KLa2VS5 in No. 140 by DFT-PBE => largest atomic moment 1.37 μB, magnetisation 0.00 T, size of the spin polarisation at Fermi level 0.0 %, lead of parallel spins over the best other order -1 meV per magnetic atom
Ag2FeO4 in Fddd by r²SCAN+U => largest atomic moment 3.61 μB, magnetisation 0.50 T, size of the spin polarisation at Fermi level 96 %, lead of parallel spins over the best other order 51 meV per magnetic atom
LiMn3FeF10 in No. 5 by DFT-PBE => largest atomic moment 4.02 μB, magnetisation 0.00 T, lead of parallel spins over the best other order -135 meV per magnetic atom
Ca2Ni7 in No. 166 by DFT (r2SCAN) => largest atomic moment 0.61 μB, magnetisation 0.28 T, size of the spin polarisation at Fermi level 56 %
LiCrMoCl7 in No. 7 by DFT (r2SCAN) => largest atomic moment 2.68 μB, magnetisation 0.13 T, lead of parallel spins over the best other order -92.6 meV per magnetic atom
EuHF in No. 62 by DFT (r2SCAN) => largest atomic moment 6.70 μB, magnetisation 1.84 T, lead of parallel spins over the best other order 6 meV per magnetic atom
ZrNbBe4 in F-43m by DFT (r2SCAN) => largest atomic moment 0.81 μB, magnetisation 0.00 T, size of the spin polarisation at Fermi level 0.0 %, lead of parallel spins over the best other order -3 meV per magnetic atom
Cs2TlNiO4 in No. 2 by r²SCAN+U (remark: the magnetic order is undecided) => largest atomic moment 0.84 μB, magnetisation 0.06 T, lead of parallel spins over the best other order 0.0 meV per magnetic atom